First-principles data

## O interstitial defect in the vicinity of the orthorhombic Hf0.5Zr0.5O2(100)/a-Al2O3 interface, 4.7 Å into the orthorhombic Hf0.5Zr0.5O2 from interface 2, bonded to 1 Hf + 2 Zr at charge 0, bonded to 2 Hf + 2 Zr at charge -2
HSE06 results
remark: one site in one model; a metastable level; the defect moves or rebonds away from this site; its depth differs with its charge; this method missed its lab check
vertical -1 → -2 transition level above the valence band maximum of orthorhombic Hf0.5Zr0.5O2: 3.66 eV
reorganization energy in the final charge state, q = -1 → -2: 1.88 eV
vertical -2 → -1 transition level above the valence band maximum of orthorhombic Hf0.5Zr0.5O2: 0.39 eV
reorganization energy in the final charge state, q = -2 → -1: 1.39 eV
ΔQ = (Σ mi ΔR_i²)^½ between charge states -1 and -2: 3.0 amu^½ Å